{"formula": "Mn2B", "sg": "I4/mcm", "case": "uniaxial [100] strain of +3%, laterally clamped", "xc": "BEEF-vdW", "N(E) within ~0.2 eV of EF [states/eV per atom]": 0.934, "strain energy [meV per atom]": 12.03, "stress along the uniaxial loading direction (positive for tension) [GPa]": 14.28}
{"formula": "Cr2Ni2AgAu3", "sg": "Fmmm", "xc": "LDA", "N(E) within ~0.2 eV of EF [states/eV per atom]": 0.759, "spin polarization near the Fermi level [%]": 75.15, "max. atomic spin moment ms [μB]": 3.386}
{"formula": "Nb3P2", "sg": "P4/mbm", "xc": "WC", "N(E) within ~0.2 eV of EF [states/eV per atom]": 0.677}
{"formula": "VHf2TaSi4", "sg": "Pmmm", "case": "at p = 12 GPa", "xc": "LDA", "N(E) within ~0.2 eV of EF [states/eV per atom]": 0.484}
{"formula": "CaIr2Sn7", "sg": "I4/mmm", "xc": "BLYP", "N(E) within ~0.2 eV of EF [states/eV per atom]": 0.466}
{"formula": "Pd3Ag2Sn", "sg": "Cmmm", "xc": "optB88-vdW", "N(E) within ~0.2 eV of EF [states/eV per atom]": 0.286}
{"formula": "YNi3Si2", "sg": "P6/mmm", "xc": "r2SCAN", "N(E) within ~0.2 eV of EF [states/eV per atom]": 0.698}
{"formula": "ZrTiSe2Te2", "sg": "P-3m1", "xc": "LDA", "N(E) within ~0.2 eV of EF [states/eV per atom]": 0.530}
{"formula": "Sn5Pb2Si3", "sg": "Imm2", "case": "biaxially strained by +1% in the (001) plane, cell otherwise fixed", "xc": "PBEsol", "N(E) within ~0.2 eV of EF [states/eV per atom]": 0.175, "strain energy [meV per atom]": 1.978, "avg. in-plane stress (+ = tension) [GPa]": 1.029}
{"formula": "MgLa3N", "sg": "Pmmm", "case": "-1% equibiaxial strain in (010)", "xc": "r2SCAN+SOC", "N(E) within ~0.2 eV of EF [states/eV per atom]": 0.972, "strain energy [meV per atom]": 1.377, "avg. in-plane stress (+ = tension) [GPa]": -0.757}
{"formula": "Mn4GaZn", "sg": "Cmmm", "case": "constrained to the Mn4GaAl lattice", "xc": "r2SCAN", "N(E) within ~0.2 eV of EF [states/eV per atom]": 0.924}
{"formula": "GeSi7C2", "sg": "R3m", "case": "-1.5% equibiaxial strain in (11-20)", "xc": "PBEsol", "N(E) within ~0.2 eV of EF [states/eV per atom]": 0.109, "strain energy [meV per atom]": 5.446, "avg. in-plane stress (+ = tension) [GPa]": -3.687}